{"compound": "Cs2RbMnH6", "space_group": "I4/mmm", "method": "DFT-r2SCAN", "1s orbital population per H atom (occupied states)": 1.5, "normalized first moment of the occupied H 1s projected density of states about the VBM [eV]": -3.81}
{"compound": "Sr2Pd4Si3", "space_group": "Cmce", "method": "DFT-r2SCAN", "4d orbital population per Pd atom (occupied states)": 9.4, "palladium 4d band centre (filled states only, Fermi level at zero) [eV]": -3.65, "3p orbital population per Si atom (occupied states)": 3.1, "silicon 3p band centre (filled states only, Fermi level at zero) [eV]": -3.30}